DFT results

A Na$_{Al}$ center in wurtzite AlN (P6$_{3}$mc, No. 186) (charge state -2, free-carrier scattering neglected, directionally averaged) was studied in PBEsol (partly with r2SCAN force constants) + T-matrix and Boltzmann transport (remark: the same calculation in r2SCAN missed its lab check on dopants that give free carriers; the defect's scattering is probably a little low), where its defect density required to reduce the lattice thermal conductivity by 10% at 300 K equals 7.1e+18 cm⁻³ and its defect density required to reduce the lattice thermal conductivity by 50% at 300 K equals 1e+20 cm⁻³.

Within r2SCAN + spin-orbit coupling, rocksalt ZrC (Fm$\bar{3}$m, No. 225) (geometry optimized at the r²SCAN level) is found to have a ρλ at constant λ of 33.6 ×10⁻¹⁶ Ω m².

Within ωB97M-V//ωB97X-D3(BJ), the gas-phase dissociation AlClI → AlI + Cl (remark: not checked against measurements) is found to have a bond dissociation energy (BDE) at 0 K of 2.94 eV.

the reaction Ru(C2H5)Cp(CO)2* + O* → Ru(CH3CH)Cp(CO)2* + OH* on Ru(0001) was studied in rev-vdW-DF2 (remark: this method missed its lab check), where its ΔE‡ from the separately adsorbed reactants equals 1.31 eV.

Within ωB97M-V//ωB97X-D3(BJ), the dissociation of gas-phase AlHI$_{2}$⁺ into AlI$_{2}$⁺ and H (remark: not checked against measurements) is found to have a dissociation energy at 0 K of 1.21 eV.

Within ωB97M-V//PBE0-D3(BJ), the gas-phase reaction MnI(CO)5 → Mn(CO)5 + I is found to have an enthalpy of bond dissociation at 298 K of 221.5 kJ mol⁻¹, a ΔG$_{r}$ at 298 K and 1 bar of 179 kJ mol⁻¹, a ΔG$_{r}$ at 500 K and 1 bar of 150 kJ mol⁻¹ and a ΔG$_{r}$ at 700 K and 1 bar of 120 kJ mol⁻¹.

Within scalar-relativistic ωB97M-V, an isolated pair of neutral B and Ba atoms (lowest electronic state found, relative to the separate atoms) (remark: not checked against measurements) is found to have an interaction energy at a separation of 0.15 Å of 9151.3 eV, an interaction energy at a separation of 0.2 Å of 5306.9 eV, an interaction energy at a separation of 0.25 Å of 3293.6 eV, an interaction energy at a separation of 0.3 Å of 2171.9 eV, an interaction energy at a separation of 0.35 Å of 1514.2 eV and an interaction energy at a separation of 0.4 Å of 1100.4 eV.

Within transition-state theory on RPBE//r2SCAN+rVV10, the etch step (*Si)2(*SiH)GeF + HF(g) → (*Si)(*SiH)GeF2 + *SiH (HF breaking the Ge-Si back bond) on Si$_{0.5}$Ge$_{0.5}$(100)-(2×1), with one H on each dimer atom (initial first coordination shell of one Ge: F at 1.76 Å and Si at 2.40, 2.41, 2.45 Å, in-plane cell area 1.22 nm²) (remark: r2SCAN+rVV10 missed its lab check on barriers; one random arrangement of the alloy) is found to have a log10(rate/s⁻¹) per free site, from the gas at 1 Torr and 25 °C of -22.5, a log10(rate/s⁻¹) per free site, from the gas at 1 Torr and 250 °C of -11.5, a log10(rate/s⁻¹) per free site, from the gas at 1 Torr and 600 °C of -5.6 and a log10 of the rate constant (s⁻¹) from the adsorbed state at 25 °C of -15.3.

Within transition-state theory on r2SCAN+rVV10, the reaction O-[C3H9Si]* + InMe3 → O-InMe2* + [C3H9Si]Me (InMe3 = trimethylindium) at a full inhibitor layer of (dimethylamino)trimethylsilane (bound by SiMe3(NMe2) + H* → SiC3H9* + C2H7N; 2.8 per nm²) on amorphous SiO2 with 4.1 OH per nm² (1.45 nm² cell, gas at 10 Pa) (remark: not checked against measurements; one patch of a glass that a learned potential made; the slab has a lower form; with estimated vibrations) is found to have a log10 of the net rate per site in s⁻¹ at 150 °C, ignoring competing reactions of -21.9, a log10 of the net rate per site in s⁻¹ at 250 °C, ignoring competing reactions of -18.3 and a log10 of the net rate per site in s⁻¹ at 350 °C, ignoring competing reactions of -15.8.

A Ca$_{Zn}$ center in wurtzite ZnO (electrically neutral) was studied in HSE06, where its d(Ca–O) for the 3 closest O atoms equals 2.17 Å, its Ca–O stretching force constant for the 3 nearest O neighbors equals 7.1 eV/Å², its d(Ca–O) for the 4th nearest O atom equals 2.21 Å and its spring constant along the line from calcium to the 4th closest oxygen atom equals 5.9 eV/Å².

Within HSE06, Mg_Hf in the TiN(001)/m-HfO$_{2}$(010)/TiN(001) stack (site in the monoclinic-phase HfO$_{2}$ film with 7 O bonds, 3.2 Å from the electrode's outermost plane at interface 1, 9.4×10¹³ cm⁻²) (remark: one site in one model; a hybrid's energy for a metal is a doubtful reference; not checked against measurements) is found to have a formation energy at the electrode's Fermi level (against hcp Mg and hcp Hf) of 1.03 eV.

A S$_{Si}$ center in Si-I (charge state +1, 1 unpaired electron, free-carrier scattering neglected, defect concentration 1 × 10²⁰ cm⁻³) was studied in PBEsol (partly with r2SCAN force constants) + T-matrix and Boltzmann transport (remark: the same calculation in r2SCAN missed its lab check on dopants that give free carriers; leaves out scattering by the defect's spin or reorientation; from a small supercell, whose images affect the defect strongly), where its mean defect scattering rate of 1 THz phonons equals 0.37 ns⁻¹, its mean defect scattering rate of 1.5 THz phonons equals 2.2 ns⁻¹, its mean defect scattering rate of 2 THz phonons equals 9.8 ns⁻¹, its mean defect scattering rate of 3 THz phonons equals 130 ns⁻¹, its mean defect scattering rate of 4 THz phonons equals 79 ns⁻¹ and its mean defect scattering rate of 6 THz phonons equals 77 ns⁻¹.

Within r2SCAN, an O atom (bonded to 1 In and 2 Zn; 2.98 Å from the defect) at interstitial H (charge +1; as a hydroxyl; nearest metals Zn at 2.5 Å, Zn at 2.5 Å, Zn at 2.6 Å, Zn at 2.7 Å and Ga at 3.2 Å) in a-InGaZnO (In:Ga:Zn = 1:1:4) (remark: not checked against measurements; a learned potential made the glass; without the cell's charged background, about 0.2 eV higher per unit of positive charge; with the core hole its sign may differ) is found to have an initial-state oxygen 1s core-electron binding energy minus its mean value in the film without defects of -0.40 eV and an initial-state chemical shift of the O 1s XPS binding energy from the same atom's defect-free value of 0.22 eV.

Within harmonic transition-state theory on RPBE//rev-vdW-DF2, the reaction CH2CHCH* + O* → CH2CHC* + OH* on Ir(211) (remark: a much lower path may exist) is found to have a base-10 logarithm of the per-site forward rate constant in s⁻¹ at 200 °C and unit coverages of -10.0, a base-10 logarithm of the per-site forward rate constant in s⁻¹ at 300 °C and unit coverages of -6.0, a base-10 logarithm of the per-site forward rate constant in s⁻¹ at 400 °C and unit coverages of -3.2 and a lg(k$_{rev}$/s⁻¹) at 300 °C, site-normalised, unit coverages of -4.7.

An N atom (bonded to 2 C and Si; one of 2 alike) of gaseous bis(diethylamino)silane (SiH2(NEt2)2) (isolated gas-phase molecule) was studied in r2SCAN on r2SCAN+rVV10 geometries, where its initial-state Bader charge of N (no core hole) equals -1.57 e and its QTAIM charge of N in the presence of the core hole, including the hole's charge equals -1.35 e.

Within LDA, wurtzite ZnO doped with 66.7% Mg on the cation sites ((0001) film, -1% epitaxial strain, one Mg$_{32}$Zn$_{16}$O$_{48}$ SQS supercell, single-domain state) (remark: not checked against measurements) is found to have a piezoelectric tensor component e$_{33}$ of 1.49 C/m², a piezoelectric tensor component e$_{31}$ of -0.72 C/m², a piezoelectric tensor component e$_{15}$ of -0.51 C/m² and an e31,f of -1.56 C/m².